Simulation summary

platinum cobalt nickel boride PtCoNi₂B₂ (Fmm2, no. 42)
functional: DFT (LDA)
magnetization M: 0.13 Bohr magnetons per atom

ordered HfS₁.₅Se₀.₅ (P3m1, no. 156), on the lattice of Mo2S3Se
functional: DFT-PBEsol
density of states N(E) averaged over approximately EF ± 0.2 eV: 0.413 states/eV per atom